{"formula": "aqueous equilibrium [Ce(H2O)9]⁴⁺ + Cl⁻ ⇌ [CeCl(H2O)7]³⁺ + 2 H2O", "xc": "LC-ωPBE-D3(BJ)/SMD//B3LYP-D4 with no outer waters", "remark": "the same calculation in ωB97M-V/SMD missed its lab check; the method's mean absolute error on like measurements is 8.8 log units", "common logarithm of the equilibrium binding constant at 25 °C": 12.0}